| crystal | system | theory | remark | result |
|---|---|---|---|---|
| In interstitial near the amorphous HfO2/amorphous In3GaZn2O8 interface | 1.0 Å into the amorphous HfO2 from interface 1, bonded to 4 O at charge +3, bonded to 1 In + 3 O at charge +1 | HSE06 hybrid DFT | one site in one model; a metastable level; includes a wider rearrangement of the stack; not converged with the cell's size; this method missed its lab check; includes rebonding | E − E_V of amorphous In3GaZn2O8 for the vertical +2 → +3 transition 0.21 eV; energy gained by relaxing the defect in charge state +3 from the geometry of charge state +2 1.92 eV; mass-weighted atomic displacement on charge capture or emission, ΔQ (+3/+2) 14.3 amu^½ Å |
| O interstitial near the amorphous Al2O3/amorphous In3GaZn2O8 interface | 2.6 Å into the amorphous In3GaZn2O8 from interface 2, bonded to 1 O + 1 Zn at charge +1, bonded to 1 Ga + 1 In + 1 Zn at charge -2 | HSE06 hybrid DFT | one site in one model; a metastable level; its depth differs with its charge; this method missed its lab check | E − E_V of amorphous In3GaZn2O8 for the vertical -2 → -1 transition 0.15 eV; energy gained by relaxing the defect in charge state -1 from the geometry of charge state -2 1.09 eV; mass-weighted atomic displacement on charge capture or emission, ΔQ (-1/-2) 4.5 amu^½ Å |